Computed values

When Sr2RuO2S2 in Imm2 (biaxial ε_∥ = -1%, (001) plane) is calculated with DFT-PBEsol (remark: doubtful: the average over energy may be far from the value at the Fermi level itself, and can even change the other way), the N(E) within ~0.2 eV of E_F is 0.392 states/eV per atom.
When Ir3Pt in Imm2 is calculated with DFT-PBEsol, the N(E) within ~0.2 eV of E_F is 1.396 states/eV per atom and the Fermi-surface average of v_F is 3.521 10⁵ m/s.
We ran optB88-vdW on CdSn2CuO4 in P4mm (3 GPa) (remark: doubtful) and found that its N(E) within ~0.2 eV of E_F is 0.221 states/eV per atom.
When SrPd2As2 in I4/mmm (+3% biaxial strain in (001), no Poisson relaxation) is calculated with DFT-PBE (remark: doubtful: the k-mesh, or the interpolation on it, may be too coarse), the N(E) within ~0.2 eV of E_F is 0.416 states/eV per atom.
We ran LDA (VWN) on VTaC2 in R-3m (biaxial ε_∥ = +1%, (0001) plane) and found that its N(E) within ~0.2 eV of E_F is 0.443 states/eV per atom and its Fermi-surface average of v_F is 4.688 10⁵ m/s.
We ran DFT-PBEsol on HfSnS4 in P-4m2 (in the unit cell of HfTiS4) (remark: doubtful) and found that its N(E) within ~0.2 eV of E_F is 0.113 states/eV per atom.
When LaPd2Ge2 in I4/mmm is calculated with DFT-PBEsol, the N(E) within ~0.2 eV of E_F is 0.550 states/eV per atom.
When ScTaMo2 in P2/m is calculated with DFT (LDA), the N(E) within ~0.2 eV of E_F is 0.982 states/eV per atom and the Fermi-surface average of v_F is 4.104 10⁵ m/s.
When TaMoN in P4/nmm is calculated with DFT (LDA), the N(E) within ~0.2 eV of E_F is 0.253 states/eV per atom.
We ran DFT-r2SCAN on ordered Hf0.5Ti0.5N in P4/nmm (in the unit cell of HfScN2) and found that its N(E) within ~0.2 eV of E_F is 0.398 states/eV per atom.
When TlCN2 in P63/mmc is calculated with DFT-PBEsol (remark: doubtful), the N(E) within ~0.2 eV of E_F is 0.236 states/eV per atom.
When Au (Fm-3m) at ambient pressure is measured, the melting point is 1336 K (99.9% Au). We ran DFT-PBEsol on Au in Fm-3m (at 8 GPa) and found that its N(E) within ~0.2 eV of E_F is 0.275 states/eV per atom, its Fermi-surface average of v_F is 13.59 10⁵ m/s and its melting temperature T_m is 1516 K.